Computed values

compound & space group & case & method & nearest-neighbour Sc–P distance, charge state 0 [angstrom] & Δr(Sc) from the lattice site, q = 0 [angstrom] \\
\hline
zinc-blende GaP & F-43m & Sc on Ga's site & hybrid DFT (HSE06) & 2.48 & 0.12 \\